Calculated properties

a (311)-oriented CoAl2 surface (Fd-3m) (spin-paired calculation) was studied in DFT (r2SCAN), where its surface energy σ equals 1.99 J/m2.
Within DFT (PBEsol), Hf2Ta2C3 (C2/m) (compare: mixture) is found to have a V_PBEsol of 13.04 A^3/atom and an E_form at the PBEsol level of -0.839 eV/atom.
Within r²SCAN+rVV10, In3TeSe3 (C2/m) is found to have a G-modulus of 17 GPa and a tensile modulus of 45 GPa.
wurtzite-derived ZnSiN2 was studied in MPB, on r²SCAN with the gap of HSE06, where its minimum center-to-center spacing of two waveguides at a wavelength of 532 nm equals 834 nm.
Within Boltzmann equation in r²SCAN, Cu2MgSiSeS3 (Pmn2_1) (temperature: 300) is found to have a r²SCAN-calculated mean κph at 300 K of 3.69 W m⁻¹ K⁻¹, a worst-direction phonon thermal conductivity kph at 300 K (Boltzmann transport, r2SCAN) of 2.95 W m⁻¹ K⁻¹, a r2SCAN Boltzmann-transport lattice thermal conductivity anisotropy (highest/lowest direction) at 300 K of 1.44, an average phonon linewidth-to-frequency ratio at 300 K from the Boltzmann transport equation with r2SCAN of 2.89 % and a proportion of κL due to wave-like phonon tunnelling at 300 K (Boltzmann equation, r2SCAN) of 4.06 %.
Within hybrid DFT (HSE06), Cd2SnSiN4 (Pmn21) is found to have a theoretical direct band gap of 1.34 eV.
Within Meep, on r²SCAN+rVV10, Ta2NiAs (P21/m) is found to have a WGP extinction ratio at 193 nm of 24.0 dB and a TM transmittance of the wire-grid polarizer at 193 nm of 32 %.
a (310)-oriented Y3Ni6Al2 surface (Im-3m) (spin-paired calculation) was studied in DFT (r2SCAN), where its surface energy σ equals 1.69 J/m2.